DFT results

| compound | symmetry | case | theory | remark | result |
|---|---|---|---|---|---|
| Cu2SiSe3 | Cc | (021) surface | DFT-r2SCAN | may be polar | specific surface energy 0.42 J m⁻² |
| HfSbTe | C2/m, monoclinic | - | DFT-HSE06 | - | computed band-gap energy 0.00 eV |
| Y2SeI2 | R-3m, rhombohedral | - | rev-vdW-DF2 | - | ρ_calc 5.45 g/cm^3; energy above the convex hull of competing phases -52 meV atom⁻¹; Fermi-level density of states 0.35 per eV per atom |
| Bi2TiO5 | Cmc2_1, orthorhombic | - | a fit to the RPA's screening (on r2SCAN's bands) | - | range-separation parameter of the model dielectric function 1.31 Å⁻¹ |